DFT results

1. K2NaMnCl6 (space group I4/m): r2SCAN+U+rVV10 spacing between the uppermost valence band and the next one of like spin 0.53 eV, separation of the valence-band edges of the two spin channels 0.61 eV
2. Eu2DyNbO6 (space group I4/m, tetragonal): r²SCAN spacing between the uppermost valence band and the next one of like spin 0.00 eV